Formula & Case & Functional & Remark & Film energy relative to the polar orthorhombic phase (Pca2_1) film [meV per formula unit] \\
\hline
monoclinic ZrO$_{2}$ (P21/c) alloyed with Ti at 12.5% of the metal sites & coherent with the (001) plane of the polar phase at 0% biaxial strain, in its own most stable orientation, one SQS supercell (Zr$_{28}$Ti$_{4}$O$_{64}$) & GGA-PBEsol & not checked against measurements & -50.8 \\
antipolar o-HfO$_{2}$ (Pbca) with 6.25% Sc cation substitution compensated by 1.56% vacancies on the O sublattice & coherent with the (111) plane of the polar phase at +1% biaxial strain, in its own most stable orientation, one SQS supercell (Hf$_{30}$Sc$_{2}$O$_{63}$) & r²SCAN & not checked against measurements & -4.9 \\
antipolar o-HfO$_{2}$ (Pbca) with 6.25% Y cation substitution compensated by 1.56% vacancies on the O sublattice & coherent with the (001) plane of the polar phase at 0% biaxial strain, in its own most stable orientation, one SQS supercell (Hf$_{30}$Y$_{2}$O$_{63}$) & GGA-PBEsol & not checked against measurements & -10.5 \\
antipolar orthorhombic (Pbca) ZrO2 with Ga on 6.25% of the cation sites and compensating vacancies on 1.56% of the O sites & clamped to the polar phase's (111) plane at +1% biaxial strain, in its own lowest orientation, one quasi-random Zr30Ga2O63 cell & GGA-PBEsol & not checked against measurements & 7.0 \\